Computed values

With SevenNet-l3i5+D3(BJ) (machine-learned potential), we obtain for a neutral vacant F site (VF) (site 3 of 3) in copper zinc fluoride (CuZnF5) (C2/c) (28 atoms per supercell, pure elements as reference) (remark: not the ground state) an E_form of 1.3 eV.
Calculations on the (110) surface of HfZr2NbN4 (P4/mmm) (4.5 Å film) with HSE06 (remark: doubtful: it includes the strain energy of another functional's geometry) yield an E_surf of 1.5 J/m^2.
With r²SCAN, we obtain for La2AsBi(10-10) surface (R-3m) (7.7-Å-thick slab) an E_surf of 1.1 J/m^2.
Calculations on the (100) surface of HfPtNiZn (I-4m2) (7.9 Å film) with HSE06 yield an E_vac − E_F of 4.3 eV.
With HSE06, we obtain for Li2AgTlCl6 (R3) an a-axis length of 6.593 Å and a cell parameter along the c axis of 18.04 Å.
Calculations on a neutral Co-on-Fe antisite (CoFe) in barium iron cobalt phosphide (BaFeCoP2) (I-4m2) (25-atom host supercell) with HSE06 yield a D(E) averaged from about 0.4 eV below to about 0.4 eV above E_F of 0.322 states/eV per atom.
With HSE06, we obtain for intermetallic TiTaMo2(001) surface (Cmcm) (9.0-Å-thick slab) an E_vac − E_F of 4.7 eV.
With HSE06, we obtain for a neutral vacant Zn site (VZn) in intermetallic YZnGa5 (P4/mmm) (28 atoms per supercell, pure elements as reference) (remark: doubtful: it includes the strain energy of another functional's geometry) an E_form of -0.2 eV.
With TASK, we obtain for the (100) surface of IrBiSb (P21/c) (18.3 Å film) (remark: doubtful) an E_vac − E_F of 4.3 eV.
With HSE06, we obtain for a neutral vacant Pd site (VPd) (site 1 of 4) in intermetallic Mg2TaPd9 (P4/mmm) (24 atoms per supercell, pure elements as reference) (remark: doubtful: it includes the strain energy of another functional's geometry) an E_form of 2.0 eV.
With HSE06, we obtain for RbK3In4Sb4H4 (R3m) an energy relative to the composition-weighted average of KInSbH and RbInSbH in their R3m forms of 0.336 meV/atom.
Calculations on the (11-20) surface of barium hafnium arsenide (BaHfAs2) (R-3m) (8.0-Å-thick slab) with PET-OMat-S (machine-learned potential) yield an E_surf of 0.6 J/m^2.
With r²SCAN, we obtain for As substituting for O in pyrite-type SnO2 (Pa-3) (1 in 16) a ΔE_sub of 7.2 eV.
Calculations on a Ni-on-Co substitution (NiCo) in cobaltous sulfide (CoS) (P-3m1) (1 of 18 replaced) with PBEsol yield a D(E) averaged from about 0.4 eV below to about 0.4 eV above E_F of 0.793 states/eV per atom.
Calculations on a neutral Ti-on-Mo antisite (site 1 of 2) in WTiMo2Te8 (P1) (24-atom cell, from the pure elements) with rVV10 (remark: doubtful: it relaxed to a cell whose proportions differ from the given one's by over 8%) yield an E_form of -0.6 eV.
With r2SCAN+rVV10, we obtain for an Al-on-Ti substitution (Al_Ti) in vanadium titanium oxide (V2Ti2O7) (C2/m) (1 of 6 replaced) a calculated width of the largest electronic gap close to E_F of 0.231 eV and a calculated E_gap (HOMO-LUMO) of 0.032 eV.
Calculations on intermetallic Mn2Pd3Ag4Au2 (C2/m) with OFR2 yield a D(E) averaged from about 0.4 eV below to about 0.4 eV above E_F of 0.365 states/eV per atom, a spin polarization ratio near the Fermi energy of -23.62 % and a maximum site-projected spin moment of 4.054 Bohr magnetons.
Calculations on Zr4WZn3 (P4/mmm) with PBEsol yield a D(E) averaged from about 0.2 eV below to about 0.2 eV above E_F of 0.614 states/eV per atom, a VRH shear modulus G of 51.11 GPa, an E_Hill of 135.0 GPa, an elastic stiffness constant C11 of 183.5 GPa, an elastic stiffness constant C12 of 108.3 GPa and an elastic stiffness constant C13 of 101.2 GPa.
With MACE-MPA-0+D3(BJ) (machine-learned potential), we obtain for a S-on-O substitution (SO) (6-fold site) in calcium gallium oxide (Ca2Ga2O5) (Ima2) (1 of 20 replaced) a ΔE_sub of 3.7 eV.
Calculations on the (110) surface of scandium sulfide (Sc6S5) (C2/m) (10.3-Å-thick slab) with HISS yield an E_vac − E_F of 2.9 eV.
Calculations on Ti5Co (P63/mmc) with MEAM (force field) (remark: doubtful: it relaxed to a cell whose proportions differ from the given one's by over 8%) yield a bulk modulus B of 122 GPa.
With HSE06, we obtain for L12 VRh3(111) surface (4.3-Å-thick slab) a D(E) averaged from about 0.2 eV below to about 0.2 eV above E_F of 0.864 states/eV per atom.
Calculations on a W-on-Zr substitution (WZr) in hafnium zirconium nitride (Hf3ZrN2) (P-3m1) (1 of 6 replaced) with LDA yield a D(E) averaged from about 0.4 eV below to about 0.4 eV above E_F of 0.664 states/eV per atom.
Calculations on the (100) surface of beryllium zinc sulfide (BeZnS2) (Pna2_1) (6.2-Å-thick slab) with r²SCAN yield an E_surf of 0.5 J/m^2.